Compound; Space group; System; Functional; Remark; Result
amorphous InGaZnO4 of low density (4.75 g/cm³); -; "Zn atom (bonded to 3 O; 3.61 Å from the defect) at an O vacancy with one H 4.3 Å away (charge +1; as H on metal; the missing O was bonded to 2 In and 1 Ga; the metals nearest to the vacant site are Ga at 1.9 Å, In at 2.4 Å, In at 2.9 Å, Zn at 3.3 Å and Zn at 4.0 Å)"; r²SCAN; "such values missed their lab check; a learned potential made the glass"; "electric quadrupole interaction constant C_Q(⁶⁷Zn) 48.2 MHz; EFG asymmetry parameter η 0.10"
SiH2I2* → SiH2I* + I* over Si-terminated tetragonal MoSi2(112) in the presence of 2.4 (CH3)3CN per nm²; -; cell cross-section 1.65 nm^2; r2SCAN+rVV10//rev-vdW-DF2; the same calculation in rev-vdW-DF2 missed its lab check on clean surfaces' barriers; "barrier height from the adsorbed reactant to the transition state 0.44 eV; reverse activation barrier from the separately adsorbed products 1.66 eV"
bilayer of GaSe-type GaInSe2 (Se-In-Ga-Se from the bottom) on ZrSe2 midway between AbC AbbA and AbC BccB stacking; -; site letters run upward, cations lowercase and anions uppercase, layers constrained to equal in-plane lattice constants; rev-vdW-DF2; not checked against measurements; electrostatic potential of the top vacuum region relative to the bottom one 292.5 mV
rutile TiO2; P42/mnm; Os on Ti's site, charge +1, spin 3/2, about D2h symmetry, nucleus: Ti with 6 O at 1.89 to 2.01 Å, 3.02 Å from the atom with the most spin, mean of 2 alike; PBEsol on HSE06 geometries; -; atomic spin population (Voronoi partitioning) 0.020 electrons
antipolar orthorhombic (Pbca) HfO2 with La on 12.5% of the cation sites and compensating vacancies on 3.12% of the O sites, with the dopants filling adjacent cation planes in turn, normal to the polar phase's a axis; -; variable-cell relaxation to zero stress, Hf28La4O62 supercell; r2SCAN+rVV10; not checked against measurements; "pseudocubic lattice parameter, shortest axis 5.060 Å; pseudocubic lattice parameter bpc, with apc ≤ bpc ≤ cpc 5.124 Å; longest pseudocubic lattice parameter 5.299 Å"
Al(acac)(CH3)2 → Al(CH3)2 + acac, all adsorbed on Co(0001); -; acac: acetylacetonate; harmonic transition-state theory on optB88-vdW//rev-vdW-DF2; "the same calculation in rev-vdW-DF2 missed its lab check on barriers; a lower path, on which other bonds change too, may exist; only an estimate, as no saddle converged; further bonds break past the saddle"; "log10 kf(200 °C) in s⁻¹ -2.4; log10 kf(300 °C) in s⁻¹ 0.3; log10 kf(400 °C) in s⁻¹ 2.1; log10 of the reverse reaction rate per site in s⁻¹ at unit coverages and 300 °C 6.3; log10 of the reactive sticking coefficient at 300 °C -8.6"
(111) face of bare rhodium; -; ordered monolayer of the sulfonic acid C8H18O3S (R-SO3H → RSO3* + ½ H2, R = octyl), molecules packed at 4.6 per nm², 2 to a cell; optB88-vdW on rev-vdW-DF2 geometries; "this kind of calculation missed its lab check; such changes were mostly too negative; noisy by about 0.05 eV"; ΔΦ -1.46 eV
α-cristobalite SiO2(101) with 4.9 F per nm², then modified (added HF: 4.9 per nm²); -; recoil ejection of H from the surface, kick along the outward normal to the H atom and not to its ligands, which has 1 H-F bond to the surface or its ligands and lies 1.16 Å below the highest atom, 1.63 nm² cell at 0 K; r2SCAN molecular dynamics; "not checked against measurements; may be off, as the trajectory didn't conserve energy well; from the kinematics of one elastic head-on hit from behind, so not a sputtering threshold"; "He ion energy at which the maximum energy transfer equals the threshold recoil energy 11.3 eV; Ne ion energy at which the maximum energy transfer equals the threshold recoil energy 40.0 eV; Ar ion energy at which the maximum energy transfer equals the threshold recoil energy 75.5 eV; Kr ion energy at which the maximum energy transfer equals the threshold recoil energy 154 eV; Xe ion energy at which the maximum energy transfer equals the threshold recoil energy 240 eV; lowest primary electron energy able to impart the threshold recoil 3.32 keV"
am-In2O3; -; "In atom (neighbours O at 2.01, 2.10, 2.15, 2.22 and 2.51 Å; nearest metal In at 3.15 Å; 2.44 Å from the defect) at an O vacancy (charge +2; the missing O was bonded to 3 In; nearest metals In at 2.1 Å, In at 2.2 Å, In at 2.4 Å, In at 2.8 Å and In at 3.3 Å)"; r²SCAN; "such values missed their lab check, which had only other elements; a learned potential made the glass"; "¹¹⁵In NMR quadrupolar coupling parameter C_Q -342 MHz; EFG asymmetry parameter η 0.68"
gallium monophosphide (GaP); -; V_Ga-Te_P pair, charge -1, spin 1/2, about Cs symmetry, nucleus: P with 4 Ga at 2.36 to 2.38 Å, 3.79 Å from the atom with the most spin; r2SCAN on HSE06 geometries; the isotropic part lacks core polarization; "isotropic hfcc a(³¹P) 45.0 MHz; ³¹P anisotropic hyperfine coupling constant b (A∥ = a + 2b) 15.5 MHz"
ordered Hf0.5Zr0.5O2; Pc; point defect Cr_Hf, polar orthorhombic phase, Hf and Zr in alternate (001) planes, charge -1, spin 3/2, about C1 symmetry, nucleus: Zr with 7 O at 2.04 to 2.27 Å, 3.36 Å from the atom with the most spin; DD-PBE0 on HSE06 geometries; "hardly checked against measurements for such a metal; the isotropic part is numerically unsure by about 3 MHz; the isotropic part lacks core polarization"; a_iso(⁹¹Zr) -2.56 MHz
Cu2Al3; P-3m1; point defect C_i, forcing a single Cu atom off its regular site; r²SCAN; -; "relaxation volume in a 180-site supercell 5.9 Å3; separation between the defect atom and its nearest Al neighbour 1.93 Å; net atomic charge of the C defect atom from Bader analysis -3.11 e"
bare Mo(110); -; "band of the bend of CH bonded to two C and Co (mixed with the C-C stretch of CH bonded to two C and Co; the 3rd highest in wavenumber of 6 such; 2 modes per cell) at the reacting site after the step CoCp(CO)2 → Co(C5H5)(CO)* + CO*, 1.1 nm² cell"; r2SCAN+rVV10; "such values missed their lab check in r2SCAN+rVV10; the product may have lower forms"; "ν̃_harm of the band's lowest-wavenumber component 1055 1/cm; ν̃_harm of the band's highest-wavenumber component 1072 1/cm"
Cr at the Rh(111)/β-Si3N4(0001) coincidence interface; -; substituting for Rh 0.9 Å from the interface plane, one solute atom per 1.56 nm², matched at 25:3 surface cells, rotated by 30°, Si3N4 strained by 2% and 2%; r²SCAN; "not checked against measurements; an idealized interface, with no sites tried inside the Si3N4"; solute binding energy relative to a substitutional site in bulk Rh, negative if bound -0.39 eV
amorphous In-Ga-O with In:Ga = 1:1; -; "O atom (bonded to 3 In and 1 Ga; 3.74 Å from the defect) at an O vacancy (charge +2; the missing O was bonded to 3 In; nearest metals In at 2.7 Å, In at 2.7 Å, Ga at 2.8 Å, In at 2.9 Å and In at 3.2 Å)"; r²SCAN; "not checked against measurements; a learned potential made the glass; without the cell's charged background, about 0.2 eV higher per unit of positive charge; with the core hole its sign may differ"; "initial-state O 1s core-level binding energy shift relative to the O average in the defect-free film 0.56 eV; initial-state chemical shift of the O 1s XPS binding energy from the same atom's defect-free value 0.00 eV"
4H-carborundum; P63mc; C_i-S_C pair, at a hexagonal (h) C lattice site, total spin moment 1 μB in the +1 charge state and 0 μB in the 0 charge state, a metastable rather than ground state in the +1 charge state; HSE06; "it has rearranged away from the named sites; such energies were too low in their lab check"; "photon energy of vertical emission on electron capture at charge +1, if radiative 2.05 eV; vertical optical ionization energy, electron to the conduction band, initial charge state 0 2.90 eV; vertical emission energy for radiative hole capture at charge state 0 0.24 eV; vertical absorption energy for exciting a valence band electron to the defect at charge +1 1.09 eV"
gallium mononitride (GaN); P63mc; As substituting for N at an a-type threading edge dislocation (TED), Burgers vector 1/3⟨11-20⟩, line along [0001], glide plane (1-100), core structure: 8 ring, one defect per 10.4 Å of line; r²SCAN; "this method missed its lab check in Si; the clean core has a lower form, which was corrected for; the core shifts or is rebuilt, so it depends on the defects' spacing"; "dislocation binding energy of the defect with charge 0, positive if attractive 3.53 eV; dislocation binding energy of the defect with charge +1, positive if attractive 4.37 eV"
breakdown of CHCCHCHCHC already adsorbed on N/Ti-terminated TiN(100) into CHCCH* and CHCHC*; -; -; r2SCAN+rVV10//rev-vdW-DF2; the same calculation in rev-vdW-DF2 missed its lab check; barrier height from the adsorbed reactant to the transition state 1.49 eV
the aqueous cleavage of the Si-O bond of Si(OH)3-OSi(CH3)3 (a cluster model of a silylated oxide or low-k film) by water; -; 3 further explicit waters, in pure water, associative path; ωB97M-V/SMD//B3LYP-D4; this method missed its lab check; "ΔG‡(25 °C, largest rise from reactants or any earlier minimum) 99.0 kJ/mol; common logarithm of the transition-state theory (TST) rate per bond per second in pure water at 25 °C -4.5"
pristine (110) surface of rutile SnO2; -; ordered monolayer of the carboxylic acid C19H38O2 (R-COOH → RCOO* + H*, R = octadecyl, H* on a surface anion), molecules packed at 4.66 per nm², 2 to a cell; BEEF-vdW on rev-vdW-DF2 geometries; "this kind of calculation missed its lab check; sensitive to the slab's thickness; such changes were mostly too negative; not every molecule is bonded to the surface; protons moved, so the layer isn't quite the equation's product"; work function change upon coating (vacuum level shift, no band bending) -2.02 eV
Ni2Al3; P-3m1; Fe migration by the vacancy mechanism, on Ni's site, paired with a vacancy of Ni; r²SCAN; -; "Bader charge on Fe in the most stable configuration -2.99 e; magnetic moment of Fe in the lowest-energy state 1.51 μ_B; defect relaxation volume in the ground state 0.2 Å3; closest Fe-Al contact in the lowest-energy structure 2.41 Å; closest Fe-Ni contact in the lowest-energy structure 2.75 Å"
cobalt disilicide (CoSi2); Fm-3m; point defect O_i, another low-energy site, O next to 2 Si, host Co displaced off lattice sites, 1.08 Å from the nearest ideal Co site; r²SCAN; not checked against measurements; energy above the r2SCAN most stable configuration, 2-fold Si-coordinated O with host Co shifted from its lattice positions, ZPE not included 0.11 eV
reaction Ti(N(CH3)2)2Cl2* → Ti(N(CH3)2)2Cl* + Cl* on Al-terminated Al3Ti(110) precovered with 17.1 H per nm²; -; cell cross-section 1.4 nm^2; r2SCAN+rVV10//rev-vdW-DF2; "the same calculation in rev-vdW-DF2 missed its lab check on clean surfaces' barriers; the barrier may be far too high, as the path may not begin at the reactant's lowest pose; the layer rearranges into a higher form than its reference, and a lower one may exist; the search may have missed a lower arrangement of the layer; any barrier to entering the layer is left out"; apparent activation barrier, referenced to the gas-phase reactant -0.79 eV
amorphous HfO2 on amorphous InGaZnO4; -; "In atom (bonded to 4 O at 2.01 to 2.18 Å; 2.4 Å from the defect's centre; 1.5 Å into the amorphous InGaZnO4 from the interface) at an O vacancy (charge 0; 2.4 Å into the amorphous InGaZnO4 from the interface) in a stack"; r2SCAN ΔSCF on HSE06 geometries; "atoms' shifts narrowly missed their lab check; one small model of the interface; includes a wider rearrangement of the stack; atoms move off their sites"; In 3d core-level shift relative to the same atom in the defect-free structure 0.03 eV
R-type WSi2N4 bilayer with AbBcBbA BcCaCcB stacking; -; under 1 GPa of vertical compressive stress, atomic planes lettered upward, capitals mark anions; r2SCAN+rVV10; not checked against measurements; "interlayer distance between facing atomic planes 2.909 Å; electrostatic potential of the top vacuum region relative to the bottom one 163.4 mV; interlayer shear mode frequency in the rigid-layer approximation 17.5 1/cm; rigid-layer compressional mode frequency 33.0 1/cm; site-averaged interlayer electrostatic potential difference φ_upper − φ_lower 159.5 mV; net electron gain of the top layer from the bottom layer -3.43 ×10¹² cm⁻²"
RuAl(110) with 1.0 Cl per nm² on its terrace; -; etch step *RuCl3 + *Cl → RuCl4(g) (the Ru is an adatom, and takes Cl from the terrace), 1.00 nm² cell; r2SCAN+rVV10; "not checked against measurements; r2SCAN+rVV10's magnetism here may be an artefact"; energy change to the adsorbed product in its lowest-energy binding mode found -0.40 eV
ZnO (P63mc) with Ce on 2.78% of the Zn sites (1.2×10²¹ cm⁻³); -; periodic array of neutral dopants, at the undoped r2SCAN lattice, site symmetry m, no spin-orbit coupling; r²SCAN; "the same calculation in HSE06 missed its lab check; another form is close in energy, and other methods may prefer it"; theoretical Eg(doped) − Eg(undoped), taken between host-like band edges 0.046 eV
clean Si0.25Ge0.75(001)-2×1; -; band of the antisymmetric Si-H stretch of SiH2 bonded to two Si (one mode per cell) at the reacting site after the step Si2H6(g) → Si2H5* + H* (at the two atoms of one dimer (bare Si and bare Si)), 2.5 nm² cell; r2SCAN+rVV10; "not checked against measurements; the product may have lower forms"; per-cell infrared absorption intensity for light polarized normal to the surface 0.1 km/mol
rhombohedral Bi2Te3; R-3m; Hf on Bi's site; r2SCAN+rVV10; -; "r_min(Hf–Te), charge state q = +1 2.91 Å; Hf off-site displacement, q = +1 0.22 Å"
gas-phase oxidative addition Rh(EtCp)(CO) + GeH4 → RhH(EtCp)(GeH3)(CO); -; -; ωB97X-D3(BJ); -; "Hirshfeld atomic charge on rhodium in reactant 1 0.21 e; second reactant's reacting Ge–H bond length 1.53 Å; Ge–H Mayer bond order in the second reactant (reacting bond) 0.96; Hirshfeld charge of the germanium atom in the second reactant 0.24 e"
C diffusion along the Σ13 (431)[-111] symmetric tilt grain boundary in fcc Cu; -; -; r²SCAN; this method missed its lab check; "activation enthalpy of diffusion in the [-111] direction, including any defect formation enthalpy 0.84 eV; activation enthalpy of diffusion in the [2-57] direction, including any defect formation enthalpy 1.12 eV; minimum activation energy over directions, referenced to bulk diffusion -0.32 eV; difference between grain-boundary and bulk activation energies plus segregation energy (lowest-barrier direction) -1.18 eV"
amorphous In-Ga-O with In:Ga = 1:2; -; "O atom (bonded to 2 In and 1 Ga; 3.20 Å from the defect) at interstitial H (charge +1; as a hydroxyl; nearest metals Ga at 2.2 Å, Ga at 2.4 Å, Ga at 2.7 Å, Ga at 2.7 Å and Ga at 2.8 Å)"; HSE06 on r2SCAN geometries; "such values missed their lab check; a learned potential made the glass; includes a lasting rearrangement of the glass"; oxygen-17 quadrupolar coupling C_Q 5.25 MHz